Computed values

AuCuAl₂Se₄ in I4̄ by HSE => calculated electronic band gap 1.76 eV
ScPdSi in P6̄m2 by r2SCAN+rVV10 => ρ0 × λ (∥ c) 12.23 10⁻¹⁶ Ω m²
ordered CuIn₀.₅Al₀.₅Se₀.₅S₁.₅ in P1 by GGA-PBEsol => polycrystalline P-wave velocity 5.071 km/s, transverse sound velocity vt of the polycrystalline aggregate 2.526 km/s, Debye temperature from elastic constants 310.3 K
Hf₃Ru₂Pd in P4/mmm by r²SCAN => N(E) within ~0.2 eV of EF 0.565 states/eV per atom, isotropically averaged Drude plasma energy 4.692 eV, Drude ħω_p (ab-plane component) 4.394 eV, intraband plasma energy for polarisation parallel to the c axis 5.238 eV, directionally averaged resistivity–mean free path product 11.62 10⁻¹⁶ Ω m², ρ0λ within the basal plane 13.03 10⁻¹⁶ Ω m²